Compound; System; Theory; Remark; Minimum He ion energy to give the threshold recoil [eV]; Minimum Ne ion energy to give the threshold recoil [eV]; Minimum Ar ion energy to give the threshold recoil [eV]; Minimum Kr ion energy to give the threshold recoil [eV]; Minimum Xe ion energy to give the threshold recoil [eV]; Minimum electron energy to give the threshold recoil [keV]
(100)-oriented molybdenum with 2.5 × 10¹⁴ nitrogen atoms/cm² added to its bare surface; recoil ejection of N from the surface, PKA: outermost N with 5 N–Mo bonds to the surface, direction: outward normal, cell: 0.79 nm², temperature: 0 K; r2SCAN molecular dynamics; "this method missed its lab check on differences between elements' cohesive energies; r2SCAN probably overstates the slab's magnetism; from the kinematics of one elastic head-on hit from behind, so not a sputtering threshold"; 11.2; 8.03; 10.1; 15.8; 22.3; 47.4
amorphous SiO2 with free surface OH in reconstructed form, with HCl added at 0.7 per nm²; recoil ejection of Cl from the surface, momentum imparted along the outward normal to Cl lying 0.33 Å below the uppermost atom and held to the surface by 1 Cl-Si bond, 1.45 nm² surface cell at 0 K; r2SCAN molecular dynamics; "not checked against measurements; a learned potential made the glass; from the kinematics of one elastic head-on hit from behind, so not a sputtering threshold"; 18.0; 7.11; 6.60; 7.87; 9.82; 97.0